First-principles data

C on the O site neighboring Y on the Zr site in ordered Hf0.5Zr0.5O2 in Pc, #7 (polar orthorhombic phase, Hf and Zr in alternate (001) planes, charge 0, spin 1/2, on the O site with 2 Hf and 1 Zr at a mean 2.11 Å, about C1 symmetry, nucleus: Zr with 7 O at 2.00 to 2.27 Å and 1 C at 2.73 Å, 2.73 Å from the atom with the most spin) was studied in DD-PBE0 on HSE06 geometries (remark: this charge is never the stable one; the isotropic part is numerically unsure by about 3 MHz; the isotropic part lacks core polarization), where its isotropic ⁹¹Zr hyperfine coupling a equals 4.79 MHz.